DFT results

initially bare Cu(100), after adsorbing 11.8 N per nm² (1.01 nm² cell) was studied in rev-vdW-DF2//r2SCAN+rVV10 (remark: r2SCAN+rVV10 missed its lab check on level shifts; the slab may be too thin), where its work function Φ equals 4.79 eV and its work-function difference, modified minus unmodified surface equals 0.03 eV.
Within rev-vdW-DF2, an adlayer of atomic H on Mo/Si-terminated tetragonal MoSi2(110) (1.25 nm² cell) is found to have an electron work function at a surface coverage of 0.8 nm⁻² of 4.63 eV, a layer-averaged Bader charge of the adsorbates at a surface density of 0.8 nm⁻² of -0.34 e, an electron work function at a surface coverage of 2.4 nm⁻² of 4.61 eV, a layer-averaged Bader charge of the adsorbates at a surface density of 2.4 nm⁻² of -0.40 e, an electron work function at a surface coverage of 5.6 nm⁻² of 5.18 eV and a layer-averaged Bader charge of the adsorbates at a surface density of 5.6 nm⁻² of -0.38 e.